Simulation summary

| compound | symmetry | system | method | remark | result |
|---|---|---|---|---|---|
| Mo3BaP3 | P63/m | - | DFT-PBE | - | net magnetic moment 0.00 μB/atom |
| LaSBr | P21/c | - | r²SCAN+D4 | - | calculated band gap 3.08 eV |
| Fe2ErSi2 | I4/mmm | - | DFT-r2SCAN | - | density 7.28 g/cm³; energy above competing phases -50 meV/atom; states at Fermi level 0.28 per eV per atom |
| KBaNiF7 | P21/m | - | r²SCAN+U | - | formation energy -2.75 eV/atom |
| MgLiH3 | R3c | - | DFT-r2SCAN | - | density 1.22 g/cm³; energy above competing phases 9 meV/atom; cohesive energy 2.40 eV/atom |
| 3R-CoAgO2 | - | - | DFT-HSE06 | - | calculated band gap 2.74 eV |
| BaTa2O6 | P4/mmm | - | r²SCAN+rVV10 | - | energy above competing phases 59 meV/atom |
| NpSbO | P4/nmm | - | DFT-r2SCAN | - | density 9.51 g/cm³; energy above competing phases 15 meV/atom; cohesive energy 5.43 eV/atom; states at Fermi level 0.17 per eV per atom |
| SnS doped to 10^18.85 cm⁻³ with sodium, grown at 300 °C in 10^−2.5 bar of hydrogen with the anion chemical potential a fraction 1 of the way from the anion-poor to the anion-rich limit, and subsequently annealed at 275 °C | - | - | VASP (PBEsol with hybrid band edges) | hydrogen from H2 or its compound with the anion, whichever gives it the lower chemical potential; an upper limit | log10 of the compensating charge per cm³ 12 |
| RbBr2F | P63/mmc | - | DFT-r2SCAN | - | density 3.09 g/cm³; energy above competing phases 25 meV/atom |
| Mn2NaO4 | P2/m | neutral O vacancy | r²SCAN+U | - | change of the net moment by a vacancy 2 μB |
| ZrSeS | C2/m | - | r²SCAN+rVV10 | - | density 3.75 g/cm³; cohesive energy 5.54 eV/atom |